Calculated properties

We ran GGA-PBEsol on Al_Hf in a stack of (010)-oriented m-HfO$_2$ between (001)-oriented TiN electrodes with an O excess of 3.7 nm⁻² (interface 1, m-HfO$_2$ side, 3.3 Å from the electrode's surface plane, site bonded to 6 O, 9.4×10¹³ /cm²) (remark: one site in one model; not checked against measurements) and found that its formation energy at the electrode's Fermi level (against fcc Al and hcp Hf) is 1.70 eV. When interstitial N in a stack of orthorhombic Hf0.5Zr0.5O2 between TiN(111) electrodes with 5.6 more O per nm² (1.5 Å from the outermost electrode layer at interface 1, areal density 6.3×10¹³ cm⁻²) is calculated with HSE (remark: one site in one model; the defect moves or rebonds away from this site; run without spin; not checked against measurements), the formation energy at the electrode's Fermi level (against N2 molecules) is -2.90 eV. When O replacing N in the TiN(001) / a-Ta$_2$O$_5$ / TiN(001) stack (at a depth of 4.2 Å into the electrode from interface 1, bonded to 6 Ti, 8.6×10¹³ cm⁻²) is calculated with r²SCAN (remark: one site in one model; not checked against measurements), the formation energy at the electrode's Fermi level (against O2 molecules and N2 molecules) is -1.76 eV. When W on Zr's site in a stack of orthorhombic Hf0.5Zr0.5O2 between W(001) electrodes with 6.0 more O per nm² (2.6 Å from the electrode's outer plane at interface 1, at a site bonded to 7 O, 7.5×10¹³ per cm²) is calculated with r²SCAN (remark: one site in one model; not checked against measurements), the formation energy at the electrode's Fermi level (against bcc W and hcp Zr) is 5.55 eV. We ran r²SCAN on a V_O in a Ti$_3$AlC(001)-electrode stack of amorphous HfO$_2$ (interface 2, 2.1 Å from the electrode's outermost plane, site bonded to 2 Hf and 1 Ti, 7.2×10¹³ /cm²) (remark: one site in one model; not checked against measurements) and found that its formation energy at the electrode's Fermi level (against O2 molecules) is 5.85 eV, its scavenging energy to move this site's O into the electrode (negative if favourable) (between the electrode's inner atoms) is 1.49 eV, its scavenging energy to move this site's O into the electrode (negative if favourable) (in a vacancy of C that the electrode already has) is -0.01 eV and its energy to move this site's O to the nearer interface (negative if favourable) is 0.37 eV. We ran LAK on a Ta vacancy in a stack of amorphous HfO2 between TaN(001) electrodes (site in the electrode's interface layer (interface 1), CN(N) = 5, CN(O) = 1, 8.0×10¹³ cm⁻²) (remark: one site in one model; not checked against measurements) and found that its formation energy at the electrode's Fermi level (against bcc Ta) is -0.29 eV. We ran GGA-PBEsol on substitutional Si on the Ru site in the Ru(0001)/amorphous SiO$_2$/Ru(0001) stack with 1.1 extra O atoms per nm² (site in the electrode's interface layer (interface 1), CN(O) = 1, CN(Ru) = 9, 10.5×10¹³ cm⁻²) (remark: one site in one model; not checked against measurements) and found that its formation energy at the electrode's Fermi level (against Si and hcp Ru) is -1.41 eV. We ran HSE on an O vacancy in a stack of monoclinic HfO$_2$(010) sandwiched between Pt(111) electrodes (interface 2, m-HfO$_2$ side, 6.3 Å from the electrode's surface plane, site bonded to 3 Hf, 9.4×10¹³ /cm²) (remark: one site in one model; includes a wider rearrangement of the stack; a lone defect's would differ; includes a false magnetism of the electrode; far spins add noise; not checked against measurements) and found that its formation energy at the electrode's Fermi level (against O2 molecules) is 4.80 eV, its scavenging energy to move this site's O into the electrode (negative if favourable) (between the electrode's inner atoms) is 5.96 eV and its energy to move this site's O to the nearer interface (negative if favourable) is 2.40 eV. When La on Al's site in a stack of amorphous Al2O3 between Mo(110) electrodes with 6.2 more O per nm² (2.4 Å from the electrode's outer plane at interface 1, at a site bonded to 5 O, 8.9×10¹³ per cm²) is calculated with HSE (remark: one site in one model; a hybrid's energy for a metal is a doubtful reference; not checked against measurements), the formation energy at the electrode's Fermi level (against double hcp La and fcc Al) is 0.33 eV. We ran LAK on an O vacancy in a stack of amorphous HfO2 between Ru(0001) electrodes (3.3 Å from the electrode's outer plane at interface 1, in the amorphous HfO2, at a site bonded to 3 Hf, 10.5×10¹³ per cm²) (remark: one site in one model; far spins add noise; not checked against measurements) and found that its formation energy at the electrode's Fermi level (against O2 molecules) is 5.65 eV, its scavenging energy to move this site's O into the electrode (negative if favourable) (between the electrode's inner atoms) is 6.74 eV and its energy to move this site's O to the nearer interface (negative if favourable) is 2.18 eV. We ran LAK on an O vacancy in a stack of amorphous SiO2 between TiN(001) electrodes with 1.7 more O per nm² (10.1 Å from the electrode's outer plane at interface 1, in the amorphous SiO2, at a site bonded to 2 Si, 8.6×10¹³ per cm²) (remark: one site in one model; not checked against measurements) and found that its formation energy at the electrode's Fermi level (against O2 molecules) is 6.05 eV, its scavenging energy to move this site's O into the electrode (negative if favourable) (on an inner site of the electrode's N, which is pushed towards the interface or into it) is 3.86 eV, its scavenging energy to move this site's O into the electrode (negative if favourable) (in a vacancy of N that the electrode already has) is 1.53 eV and its energy to move this site's O to the nearer interface (negative if favourable) is 2.06 eV. We ran r²SCAN on H on O's site in a stack of amorphous HfO2 and amorphous SiO2 between TiN(001) electrodes with 1.7 more O per nm² (distance 2.1 Å to the electrode's outermost atomic plane, interface 1 with amorphous HfO$_2$, bonds to 2 Hf + 1 Ti, 8.6×10¹³ cm⁻²) (remark: one site in one model; not checked against measurements) and found that its formation energy at the electrode's Fermi level (against H2 molecules and O2 molecules) is 5.22 eV. When substitutional F at the O site in an amorphous Al$_2$O$_3$ stack between W(110) electrodes with 6.2 extra O/nm² (interface 1, 1.8 Å from the electrode's outermost plane, site bonded to 1 Al and 3 W, 8.8×10¹³ /cm²) is calculated with GGA-PBEsol (remark: one site in one model; the defect moves or rebonds away from this site; not checked against measurements), the formation energy at the electrode's Fermi level (against F2 molecules and O2 molecules) is 0.52 eV. We ran r²SCAN on H_i in an a-ZrO$_2$ stack between TiN(001) electrodes with 5.2 O/nm² in excess (2.0 Å from the outermost electrode layer at interface 1, areal density 8.6×10¹³ cm⁻²) (remark: one site in one model; not checked against measurements) and found that its formation energy at the electrode's Fermi level (against H2 molecules) is 0.05 eV. When an O vacancy in a stack of amorphous SiO2 between Mo(110) electrodes with 1.8 more O per nm² (8.1 Å from the electrode's outer plane at interface 1, in the amorphous SiO2, at a site bonded to 2 Si, 8.9×10¹³ per cm²) is calculated with r²SCAN (remark: one site in one model; not checked against measurements), the formation energy at the electrode's Fermi level (against O2 molecules) is 5.58 eV, the scavenging energy to move this site's O into the electrode (negative if favourable) (between the electrode's inner atoms) is 4.61 eV and the energy to move this site's O to the nearer interface (negative if favourable) is 1.45 eV. We ran GGA-PBEsol on H_O in the TaC(001)–m-HfO$_2$(001)–TaC(001) capacitor stack (interface 1, 1.9 Å from the electrode's outermost plane, site bonded to 2 Hf and 1 Ta, 7.5×10¹³ /cm²) (remark: one site in one model; includes another atom's leaving its site; includes a wider rearrangement of the stack; not checked against measurements) and found that its formation energy at the electrode's Fermi level (against H2 molecules and O2 molecules) is 3.89 eV.